Simulation summary

formula & space group & system & theory & remark & result \\
\hline
VNi2Ge & - & film with its surfaces parallel to the (010) planes, about 8 Å thick (on the ordered crystal's own axes) & r2SCAN & - & density of electronic states g(E) within roughly 0.2 eV on either side of the Fermi level 0.724 states/eV per atom \\
Ti4Ir3 & P63/m & (10-10) surface, 12.9 Å film & r2SCAN & - & density of electronic states g(E) within roughly 0.2 eV on either side of the Fermi level 0.683 states/eV per atom \\
Y2Pt3Cu (10-10) & P63/mmc & 9.4 Å film & HISS & - & density of electronic states g(E) within roughly 0.2 eV on either side of the Fermi level 0.383 states/eV per atom \\
Hf3Zr2C2N3 (1 1 0) & I4mm & 6.8 Å film & r2SCAN & - & density of electronic states g(E) within roughly 0.2 eV on either side of the Fermi level 0.224 states/eV per atom \\
Mg2Au3Bi (1 1 0) & P4/mmm & 7.1 Å film & r²SCAN+SOC & doubtful & density of electronic states g(E) within roughly 0.2 eV on either side of the Fermi level 0.382 states/eV per atom \\
Bi2Pd & Fm-3m & - & r2SCAN & - & density of electronic states g(E) within roughly 0.2 eV on either side of the Fermi level 0.357 states/eV per atom; Fermi-surface average of vF 8.281 10⁵ m/s \\
RhPd8 & I4/mmm & - & HSE06 & - & density of electronic states g(E) within roughly 0.2 eV on either side of the Fermi level 1.273 states/eV per atom \\
AlNbCN (11-20) & P3m1 & 8.1 Å film & HSE06 & - & density of electronic states g(E) within roughly 0.2 eV on either side of the Fermi level 0.148 states/eV per atom \\
Mg3Gd & Fm-3m & (110) surface, 7.7 Å film & TASK & not the ground state; doubtful & density of electronic states g(E) within roughly 0.2 eV on either side of the Fermi level 0.501 states/eV per atom \\
Sn3Se4 & R-3m & two-dimensional (2D) nanosheet, 2 layers & r2SCAN & doubtful & density of electronic states g(E) within roughly 0.2 eV on either side of the Fermi level 0.414 states/eV per atom \\
Co2Pt (0 0 1) & I41/amd & 5.5 Å film & PBEsol & - & density of electronic states g(E) within roughly 0.2 eV on either side of the Fermi level 1.499 states/eV per atom; spin polarization near the Fermi level -74.62 %; highest spin magnetic moment among all atomic sites 1.987 μB \\
ZrTaC2 (1 0 0) & P4/nmm & 6.4 Å film & MS1 & doubtful & density of electronic states g(E) within roughly 0.2 eV on either side of the Fermi level 0.498 states/eV per atom \\
Mg2YPd4Al (11-20) & R-3m & 4.5 Å film & PBEsol & - & density of electronic states g(E) within roughly 0.2 eV on either side of the Fermi level 0.586 states/eV per atom \\
CeAgSi2 (0 0 1) & Cmcm & 8.3 Å film & vdW-DF2 & - & density of electronic states g(E) within roughly 0.2 eV on either side of the Fermi level 1.667 states/eV per atom; spin polarization near the Fermi level 61.52 %; highest spin magnetic moment among all atomic sites 0.855 μB \\
ScAuAg & - & film with its surfaces parallel to the (100) planes, about 9 Å thick, with Zn for the outermost Ag & r2SCAN & - & density of electronic states g(E) within roughly 0.2 eV on either side of the Fermi level 0.397 states/eV per atom \\
Ba3In2Ge2 (0 1 0) & Immm & 10.1 Å film & r²SCAN+SOC & - & density of electronic states g(E) within roughly 0.2 eV on either side of the Fermi level 0.623 states/eV per atom \\
TiTaNbIr & F-43m & - & r2SCAN & - & density of electronic states g(E) within roughly 0.2 eV on either side of the Fermi level 0.754 states/eV per atom; Fermi-surface average of vF 3.872 10⁵ m/s \\
Rh2NiGe (1 1 0) & Fm-3m & 4.2 Å film & HISS & doubtful: the cells may be in different spin or electronic states, so their differences needn't come from the stated change & density of electronic states g(E) within roughly 0.2 eV on either side of the Fermi level 0.246 states/eV per atom; spin polarization near the Fermi level 21.04 %; highest spin magnetic moment among all atomic sites 1.503 μB \\
KZrTe2 & - & (11-20) film, about 8 Å thick (on the ordered crystal's own axes) & HSEsol & - & density of electronic states g(E) within roughly 0.2 eV on either side of the Fermi level 0.383 states/eV per atom \\
ZrW2MoN2 & P4mm & - & rev-vdW-DF2 & - & density of electronic states g(E) within roughly 0.2 eV on either side of the Fermi level 0.661 states/eV per atom \\
Ca2Pd3 & - & film with its surfaces parallel to the (110) planes, about 9 Å thick, with Sr for the outermost Ca & r2SCAN & - & density of electronic states g(E) within roughly 0.2 eV on either side of the Fermi level 0.389 states/eV per atom \\
EuHg3 & - & film with its surfaces parallel to the (0001) planes, about 8 Å thick, with Y for the outermost Eu & PBEsol+SOC & - & density of electronic states g(E) within roughly 0.2 eV on either side of the Fermi level 1.062 states/eV per atom; highest spin magnetic moment among all atomic sites 6.543 μB; maximum absolute m_orb over all atomic sites 0.357 μB \\
WN & Pm-3m & - & rMS-RPBEl & - & density of electronic states g(E) within roughly 0.2 eV on either side of the Fermi level 0.273 states/eV per atom \\
Ti2NAs (11-20) & R3m & 6.3 Å film & r²SCAN+D3(BJ) & - & density of electronic states g(E) within roughly 0.2 eV on either side of the Fermi level 0.533 states/eV per atom \\
Mg3Y2Au4 & P-3m1 & - & PBEsol & - & density of electronic states g(E) within roughly 0.2 eV on either side of the Fermi level 0.559 states/eV per atom \\
CrTi2ZrN4 (11-20) & R3m & 4.6 Å film & PBEsol & - & density of electronic states g(E) within roughly 0.2 eV on either side of the Fermi level 0.502 states/eV per atom; spin polarization near the Fermi level 4.17 %; highest spin magnetic moment among all atomic sites 1.256 μB \\
CaLa4N4 & I4/m & (001) surface, 7.9 Å film & r2SCAN & - & density of electronic states g(E) within roughly 0.2 eV on either side of the Fermi level 0.556 states/eV per atom \\
YCuSb2 (1 0 0) & P4/nmm & 6.4 Å film & rev-vdW-DF2 & - & density of electronic states g(E) within roughly 0.2 eV on either side of the Fermi level 0.549 states/eV per atom \\
Nb4Ru5Zn (1 0 1) & P4/mmm & 12.3 Å film & LDA & - & density of electronic states g(E) within roughly 0.2 eV on either side of the Fermi level 0.610 states/eV per atom \\
TiCoAl2 & - & (11-20) film, about 8 Å thick (on the ordered crystal's own axes) & PBEsol & - & density of electronic states g(E) within roughly 0.2 eV on either side of the Fermi level 1.021 states/eV per atom; spin polarization near the Fermi level -14.87 %; highest spin magnetic moment among all atomic sites 1.042 μB \\
Ta8Sn & I4/mmm & - & r²SCAN+SOC & - & density of electronic states g(E) within roughly 0.2 eV on either side of the Fermi level 1.020 states/eV per atom \\
Ru4FeGa5 (1 1 0) & P4/mmm & 4.2 Å film & HSE06 & - & density of electronic states g(E) within roughly 0.2 eV on either side of the Fermi level 0.446 states/eV per atom; highest spin magnetic moment among all atomic sites 3.150 μB \\